compound	system	method	closest F-Si approach [Å]	Bader-analysis charge state of the fluorine solute (negative = electrons gained) [e]	expansion normal to the boundary relative to the clean boundary [Å]
interstitial F at the (111) twin boundary in MnP-type NiSi	0.88 solute atoms per nm²	r2SCAN	1.82	-0.99	0.06